Calculated properties

| compound | case | functional | remark | result |
|---|---|---|---|---|
| amorphous In-Ga-Zn oxide (In:Ga:Zn = 3:1:1) | In atom (bonded to 5 O at 2.07 to 2.57 Å), defect-free, quenched sample 7 | LAK on r²SCAN geometries | such values missed their lab check, which had only other elements; a learned potential made the glass | C_Q(¹¹⁵In) 215 MHz |
| amorphous In-Zn oxide (In:Zn = 2:1) | In atom (bonded to 6 O; 3.57 Å from the defect) at interstitial H (charge +1; as a hydroxyl; nearest metals In at 2.6 Å, In at 2.7 Å, In at 2.7 Å, Zn at 2.8 Å and In at 2.9 Å) | DFT-r2SCAN | such values missed their lab check, which had only other elements; a learned potential made the glass; includes a lasting rearrangement of the glass | C_Q(¹¹⁵In) -143 MHz; EFG tensor asymmetry 0.85 |
| amorphous indium-gallium oxide (1:1 In:Ga) | In atom (bonded to 5 O; 3.38 Å from the defect) at an O vacancy with one H 2.1 Å away (charge -1; as H on metal; the missing O was bonded to 2 In and 1 Ga; the metals nearest to the vacant site are Ga at 1.6 Å, In at 2.0 Å, In at 2.2 Å, In at 3.7 Å and Ga at 3.7 Å) | HSE06 on r²SCAN geometries | such values missed their lab check, which had only other elements; a learned potential made the glass; it may ionize in a larger cell; metals trap two of the electrons, and in HSE06 such forms are almost never as stable as charge +1 | C_Q(¹¹⁵In) 186 MHz |
| amorphous In-Zn oxide (In:Zn = 5:1) | In atom (bonded to 5 O; 2.47 Å from the defect) at interstitial H (charge -1; as H on metal; nearest metals In at 1.7 Å, In at 2.5 Å, In at 3.1 Å, In at 3.3 Å and In at 3.4 Å) | DFT-r2SCAN | such values missed their lab check, which had only other elements; a learned potential made the glass; usually not the lowest form at this charge; includes a lasting rearrangement of the glass | C_Q(¹¹⁵In) -198 MHz; EFG tensor asymmetry 0.46 |
| amorphous In-Ga-Zn oxide (In:Ga:Zn = 2:3:1) | In atom (bonded to 6 O; to 5 O without the defect; 2.80 Å from the defect) at interstitial H (charge -1; as a hydroxyl; nearest metals Ga at 2.3 Å, In at 2.8 Å, In at 2.8 Å, In at 2.9 Å and Ga at 2.9 Å) | DFT-r2SCAN | such values missed their lab check, which had only other elements; a learned potential made the glass; metals trap two of the electrons, and in HSE06 such forms are almost never as stable as charge +1; includes a lasting rearrangement of the glass | C_Q(¹¹⁵In) -329 MHz; EFG tensor asymmetry 0.59 |
| amorphous In₂O₃ | In atom (bonded to 6 O; 3.94 Å from the defect) at an O vacancy holding two H (charge +2; as one H on metal and a hydroxyl; the missing O was bonded to 4 In; nearest metals In at 2.1 Å, In at 2.1 Å, In at 2.4 Å, In at 2.6 Å and In at 3.5 Å) | HSE06 on r²SCAN geometries | such values missed their lab check, which had only other elements; a learned potential made the glass | C_Q(¹¹⁵In) -124 MHz |
| amorphous In-Ga oxide (In:Ga = 3:1) | In atom (bonded to 5 O; 3.93 Å from the defect) at an O vacancy with one H 3.6 Å away (charge -1; as H on metal; the missing O was bonded to 3 In and 1 Ga; the metals nearest to the vacant site are Ga at 1.3 Å, In at 1.7 Å, In at 2.6 Å, In at 2.6 Å and In at 3.7 Å) | DFT-r2SCAN | such values missed their lab check, which had only other elements; a learned potential made the glass; metals trap two of the electrons, and in HSE06 such forms are almost never as stable as charge +1 | C_Q(¹¹⁵In) -153 MHz; EFG tensor asymmetry 0.26 |
| amorphous indium-gallium oxide (2:1 In:Ga) | In atom (bonded to 6 O; 3.77 Å from the defect) at interstitial H (charge -1; as H on metal; nearest metals In at 1.7 Å, Ga at 2.6 Å, In at 2.8 Å, In at 3.0 Å and In at 3.4 Å) | LAK on r²SCAN geometries | such values missed their lab check, which had only other elements; a learned potential made the glass; usually not the lowest form at this charge; includes a lasting rearrangement of the glass | C_Q(¹¹⁵In) 176 MHz |
| amorphous phase of In-Ga-Zn-O with 10:1:1 cation stoichiometry | In atom (bonded to 5 O at 2.10 to 2.32 Å), defect-free quenched configuration #5 | LAK on r²SCAN geometries | such values missed their lab check, which had only other elements; a learned potential made the glass | C_Q(¹¹⁵In) 71 MHz |
| amorphous phase of In-Ga-Zn-O with 4:1:1 cation stoichiometry | In atom (bonded to 6 O at 2.10 to 2.40 Å), defect-free quenched configuration #5 | r²SCAN with semicore states | such values missed their lab check, which had only other elements; a learned potential made the glass | C_Q(¹¹⁵In) -119 MHz |
| amorphous indium-gallium oxide (1:2 In:Ga) | In atom (bonded to 6 O; to 5 O without the defect; 3.29 Å from the defect) at interstitial H (charge -1; as a hydroxyl; nearest metals Ga at 2.3 Å, Ga at 2.4 Å, Ga at 2.6 Å, Ga at 3.0 Å and In at 3.3 Å) | DFT-r2SCAN | such values missed their lab check, which had only other elements; a learned potential made the glass; metals trap two of the electrons, and in HSE06 such forms are almost never as stable as charge +1 | C_Q(¹¹⁵In) -213 MHz; EFG tensor asymmetry 0.42 |
| amorphous In-Ga-Zn oxide (In:Ga:Zn = 3:2:1) | In atom (bonded to 5 O; 3.91 Å from the defect) at an O vacancy holding one H (charge -1; as H on metal; the missing O was bonded to 1 In and 2 Ga; nearest metals Ga at 1.8 Å, In at 2.4 Å, Ga at 2.8 Å, In at 3.4 Å and Ga at 3.5 Å) | LAK on r²SCAN geometries | such values missed their lab check, which had only other elements; a learned potential made the glass; it may ionize in a larger cell; metals trap two of the electrons, and in HSE06 such forms are almost never as stable as charge +1 | C_Q(¹¹⁵In) 240 MHz |
| amorphous In-Zn oxide (In:Zn = 1:2) | In atom (with a share of the trapped electrons; neighbours O at 2.16, 2.17, 2.22 and 2.34 Å; nearest metal Zn at 2.80 Å; 1.85 Å from the defect) at an O vacancy holding one H (charge -1; as H on metal; the missing O was bonded to 2 In and 2 Zn; nearest metals In at 1.9 Å, Zn at 2.1 Å, Zn at 2.1 Å, In at 2.2 Å and Zn at 3.5 Å) | DFT-r2SCAN | such values missed their lab check, which had only other elements; a learned potential made the glass; it may ionize in a larger cell; metals trap two of the electrons, and in HSE06 such forms are almost never as stable as charge +1 | C_Q(¹¹⁵In) 173 MHz; EFG tensor asymmetry 0.55 |